Task: estimate the HSE06 ΔSCF on r2SCAN+rVV10 geometries result for a surface Si atom (bonded to N and Si, and to F and N of the adsorbate; 0.4 Å below the adsorbate-free surface's top heavy atom) beside reacted NF3 (split into N (on Si) and 3 × F (on Si)) on NH2/H-terminated Si(100)-(2×1) (one of each per dimer, all NH2 on the same side of the dimer row) (coverage 0.85 per nm²) (remark: other products may be lower).
Answer: Si 2p3/2 BE (vs. E_vac of the adsorbate-free surface, one-point calibration to experiment) 105.84 eV and silicon 2p3/2 core-electron binding energy shift (ΔCEBE) from the same level in the substrate 2.48 eV